{"compound": "amorphous Ga-Zn mixed oxide with a molar Ga-to-Zn ratio of 5:1", "system": "O atom (bonded to 2 Ga and 2 Zn; 3.89 Å from the defect) at an O vacancy holding two H (charge +2; as one H on metal and a hydroxyl; the missing O was bonded to 3 Ga; nearest metals Ga at 1.8 Å, Ga at 1.9 Å, Ga at 2.2 Å, Ga at 3.4 Å and Ga at 3.7 Å)", "method": "r²SCAN", "remark": "not checked against measurements; a learned potential made the glass; without the cell's charged background, about 0.2 eV higher per unit of positive charge; with the core hole its sign may differ", "O 1s binding energy shift without final-state effects, relative to the O average in the defect-free film [eV]": 0.34, "O 1s binding energy shift without final-state effects, relative to the same atom in the absence of the defect [eV]": -0.01}
{"compound": "palladium–tellurium neutral-atom pair in isolation", "system": "lowest electronic state found, relative to the separated-atom limit", "method": "scalar-relativistic r2SCAN", "remark": "not checked against measurements", "interaction energy at a separation of 1.4 Å [eV]": 43.50, "interaction energy at a separation of 1.5 Å [eV]": 26.51, "interaction energy at a separation of 1.6 Å [eV]": 15.55, "interaction energy at a separation of 1.8 Å [eV]": 3.882, "interaction energy at a separation of 2 Å [eV]": -0.849, "interaction energy at a separation of 2.2 Å [eV]": -2.517}
{"compound": "reaction MoCp(CO)* → Mo(CO)* + (Cp)* on Mo(321)", "method": "optB88-vdW//rev-vdW-DF2", "remark": "the same calculation in rev-vdW-DF2 missed its lab check; the barrier may be far too high, as the path may not begin at the reactant's lowest pose; DFT didn't follow the whole path", "reaction barrier measured from the adsorbed reactant [eV]": 0.98}
{"compound": "In-Ga-Zn oxide (amorphous, 1:2:1 metal atomic ratio)", "system": "Ga atom (with a share of the trapped electrons; neighbours O at 1.83, 1.89 and 1.91 Å; nearest metal In at 2.92 Å; 1.68 Å from the defect) at an O vacancy (charge 0; the missing O was bonded to 1 In and 2 Ga; nearest metals In at 1.6 Å, Ga at 1.7 Å, Ga at 2.9 Å, In at 3.1 Å and Zn at 3.4 Å)", "method": "HSE06 ΔSCF on r2SCAN geometries", "remark": "not checked against measurements; a learned potential made the glass; includes a lasting rearrangement of the glass", "Ga 2p chemical shift in binding energy, referenced to the average of all Ga sites in the defect-free film [eV]": -0.50}